Calculated properties

a free-standing (101) film of 5 cation layers cut from polar orthorhombic (Pca21) Hf0.5Zr0.5O2, polar axis c, Hf and Zr in alternate planes, bare | PBEsol on r2SCAN+rVV10 geometries (remark: not checked against measurements; it may have no barrier to the lower form; only metastable) | electron potential energy in vacuum outside the positive polar surface minus that outside the negative one: -0.95 eV
a free-standing (101) film of 8 cation layers cut from polar orthorhombic (Pca21) HfO2, polar axis c, 1×2 cell, with 3 × (OH⁻ added on the positive face and H⁺ added on the negative face) per 73 Å² cell | r2SCAN+rVV10 (remark: not checked against measurements; sensitive to the arrangement of H) | electron potential energy in vacuum outside the positive polar surface minus that outside the negative one: 0.83 eV | IE shift vs. bare film (from bulk Ev, avg. of both faces): -0.57 eV
unsupported (001) nanosheet comprising 6 cationic layers of orthorhombic Pca21-ZrO2, in-plane lattice biaxially strained by -3%, c is the polar axis, negative face decorated with H⁺ and positive face with OH⁻, each at 1 per 25 Å² | r2SCAN+rVV10 (remark: not checked against measurements; sensitive to the arrangement of H) | electron potential energy in vacuum outside the positive polar surface minus that outside the negative one: -0.76 eV